First-principles data

compound & symmetry & system & theory & remark & result \\
\hline
TiSi & Pnma & Co_Ti, chemical potentials bounded by the elemental phases or spontaneous vacancy formation, competing compounds not considered & PBEsol on r2SCAN geometries & not checked against measurements & solution energy (Ti-rich, Co from bulk Co) 2.31 eV; solution energy (Si-rich, Co from bulk Co) 0.60 eV \\
NbB2 & P6/mmm & Ni_B & PBEsol on r2SCAN geometries & not checked against measurements & solution energy (against bulk Ni and bulk B) 0.03 eV \\
Nb4N3 & I4/mmm & Si_N, energetically preferred site among the inequivalent ones & optB86b-vdW on r2SCAN geometries & not checked against measurements & solution energy (against bulk Si and N2) 5.43 eV \\
Ni2Al3 & P-3m1 & interstitial B, most stable site, B taken from α-rhombohedral B & r2SCAN+rVV10 on rescaled r2SCAN geometries & not checked against measurements; the lowest interstitial has a host atom off its site, which may take a high barrier to reach; in the undisturbed crystal it would dissolve less, bind to vacancies more strongly and perhaps move faster & solution energy (without zero-point energy) 1.65 eV \\
Mo3Si & Pm-3n & Ru_Mo & optB86b-vdW on r2SCAN geometries & not checked against measurements & solution energy (against bulk Ru and bulk Mo) 0.55 eV \\
an extra Ca atom in hydrogenated amorphous silicon, with 10% H & - & charge +2, Fermi level at mid-gap, mean over cells' lowest sites & HSE06 on r2SCAN geometries & not checked against measurements; a learned potential made the glass; the glass settled further in some cells & solution energy (against a free Ca atom) -2.98 eV \\
MoP & P-6m2 & bound N–vacancy pair, with the vacancy on the P site,, N neighboring 6 Mo, incl. P vacancy formation, μ_N from NH3 with H2 as product, μ_P from pure P & r2SCAN+rVV10 on rescaled r2SCAN geometries & not checked against measurements & solution energy (without zero-point energy) 3.05 eV; solution energy (with zero-point energy from r2SCAN) 2.58 eV \\
RuTi & Pm-3m & Cd_Ti & optB86b-vdW on r2SCAN geometries & not checked against measurements; may not be converged with the cell's size & solution energy (against bulk Cd and bulk Ti) 1.89 eV \\
an extra Mg atom in amorphous W2C & - & relaxed from the largest voids, mean over sites & PBEsol on r2SCAN geometries & not checked against measurements; a learned potential made the glass; an estimate, as the glass settled further at some sites & solution energy (against bulk Mg) 0.98 eV \\
V2N & P-31m & bound C–vacancy pair, with the vacancy on the N site,, lowest-energy N site, C with 6 V neighbours, incl. vacancy formation energy, μ(C) from diamond, μ(N) from elemental N & r2SCAN+rVV10 on rescaled r2SCAN geometries & not checked against measurements & solution energy (without zero-point energy) 1.46 eV \\
Pd2Si & P-62m & Co on Pd's site, the lowest of the inequivalent sites, rich limits set by the pure elements or spontaneous vacancies, ignoring other compounds & optB86b-vdW on r2SCAN geometries & not checked against measurements & solution energy (Pd-rich, Co from bulk Co) 0.68 eV; solution energy (Si-rich, Co from bulk Co) -0.34 eV \\
NbAl3 & I4/mmm & Ge_Al, most favorable crystallographically distinct site, rich conditions limited only by the pure elements or spontaneous vacancies, no other intermetallics or compounds included & PBEsol on r2SCAN geometries & not checked against measurements & solution energy (Nb-rich, Ge from bulk Ge) -0.29 eV; solution energy (Al-rich, Ge from bulk Ge) 0.27 eV \\
Mo3Al & Pm-3n & W_Al & r2SCAN & not checked against measurements & solution energy (against bulk W and bulk Al) 1.89 eV \\
Mo2C & Pbcn & Mn_Mo, chemical potentials bounded by the elemental phases or spontaneous vacancy formation, competing compounds not considered & r2SCAN & not checked against measurements & solution energy (Mo-rich, Mn from bulk Mn) 0.26 eV; solution energy (C-rich, Mn from bulk Mn) 0.00 eV \\
interstitial Y in phosphosilicate glass, one P to every eight Si & - & charge state 0, ground-state site in each structural model, averaged over models & DD-PBE0 on r2SCAN geometries & not checked against measurements; the glass is a bond-switching model & solution energy (against a free Y atom) -5.72 eV \\
interstitial Ir in amorphous ZrO2 & - & total charge -1, E_F halfway between the band edges, sample mean over cells with the metal at each cell's lowest-energy site & HSE06 on r2SCAN geometries & not checked against measurements; a learned potential made the glass & solution energy (against a free Ir atom) -2.39 eV \\
Cr_i in a-SiN:H ([H] = 20 at.%) & - & charge state 0, ground-state site in each structural model, averaged over models & r2SCAN+rVV10 on r2SCAN geometries & not checked against measurements; the glass is a bond-switching model; the guest binds to a flaw of the glass in some cells & solution energy (against bulk Cr) 0.65 eV; solution energy (against a free Cr atom) -3.10 eV \\
an extra Ni atom in hydrogenated amorphous silicon carbonitride (SiCN:H) with 21% H & - & charge 0, mean over cells' lowest sites & DD-PBE0 on r2SCAN geometries & not checked against measurements; the glass is a bond-switching model; the guest binds to a flaw of the glass in some cells; the glass settled further in some cells & solution energy (against a free Ni atom) -3.17 eV \\
RhAl & Pm-3m & He_i, energetically most favorable site, chemical potential taken from gaseous He & RPBE on rescaled r2SCAN geometries & not checked against measurements & solution energy (without zero-point energy) 5.40 eV; solution energy (with zero-point energy from r2SCAN) 5.53 eV \\
Nb2N & P-31m & bound O–vacancy pair, with the vacancy on the N site,, most stable of the inequivalent N sites, O next to 6 Nb, N vacancy formation counted, O source H2O → H2, removed N referenced to pure N & PBEsol on rescaled r2SCAN geometries & not checked against measurements & solution energy (without zero-point energy) 2.09 eV; solution energy (with zero-point energy from r2SCAN) 1.87 eV \\
interstitial P in amorphous Ru70Ta30 & - & largest-void insertion with ionic relaxation, mean of the per-site values & r2SCAN & not checked against measurements; a learned potential made the glass & solution energy (against bulk P) -1.66 eV; solution energy at the easiest hop's saddle (against bulk P) -0.54 eV \\
InGaZnO4 (amorphous) & - & one Kr atom, at the minimum-energy site of one simulation cell, centre 2.27 Å from the closest atom of the guest-free glass, closest contact Kr···Zn = 2.65 Å & PBE0-D3(BJ) on r2SCAN+rVV10 geometries & not checked against measurements; a learned potential made the glass; bonds of the glass change & solution energy (from the free gas, negative if bound) 1.74 eV \\
NbC & Fm-3m & N trapped at a vacancy of Nb, N next to 5 Nb, host C displaced off the lattice sites, including the vacancy's formation, N taken from NH3 with release of H2, removed Nb referred to the pure element & RPBE on rescaled r2SCAN geometries & not checked against measurements; the defect's cell may have distorted, which slightly raises its energy & solution energy (without zero-point energy) 5.48 eV; solution energy (with zero-point energy from r2SCAN) 5.06 eV \\
Ni & Fm-3m & P trapped at a vacancy, ferromagnetic, P next to 12 Ni, including the vacancy's formation, P taken from P2 gas & RPBE & not checked against measurements & solution energy (without zero-point energy) -1.50 eV; solution energy (with zero-point energy) -1.49 eV \\
Hf & P63/mmc & Ni on Hf's site & RPBE on r2SCAN geometries & not checked against measurements & solution energy (against bulk Ni) 0.45 eV \\
WN & Pm-3m & In on N's site & r2SCAN & not checked against measurements & solution energy (against bulk In and N2) 5.57 eV \\
TiC & Fm-3m & Ta_Ti, chemical potentials bounded by the elemental phases or spontaneous vacancy formation, competing compounds not considered & r2SCAN & not checked against measurements & solution energy (Ti-rich, Ta from bulk Ta) -1.36 eV; solution energy (C-rich, Ta from bulk Ta) -2.16 eV \\
an extra Rh atom in amorphous SrTiO3 & - & charge 0, mean over cells' lowest sites & DD-PBE0 on r2SCAN geometries & not checked against measurements; a learned potential made the glass & solution energy (against a free Rh atom) -2.08 eV \\
amorphous CaMgSi2O6 & - & one Ar atom, at one cell's lowest site, centred 2.59 Å from the nearest atom of the undisturbed glass, closest contact Ar to O 2.83 Å & r2SCAN on r2SCAN+rVV10 geometries & not checked against measurements; a learned potential made the glass & solution energy (from the free gas, negative if bound) 0.55 eV \\
OsAl & Pm-3m & Ti on Os's site, rich limits set by the pure elements or spontaneous vacancies, ignoring other compounds & RPBE on r2SCAN geometries & not checked against measurements & solution energy (Os-rich, Ti from bulk Ti) -0.21 eV; solution energy (Al-rich, Ti from bulk Ti) -0.94 eV \\
interstitial Rh in amorphous Si2N2O & - & charge state 0, ground-state site in each structural model, averaged over models & HSE06 on r2SCAN geometries & not checked against measurements; a learned potential made the glass; the guest binds to a flaw of the glass in some cells & solution energy (against a free Rh atom) -2.84 eV \\
IrSi & Pnma & Li_i & PBEsol on r2SCAN geometries & not checked against measurements & solution energy (against bulk Li) 0.51 eV \\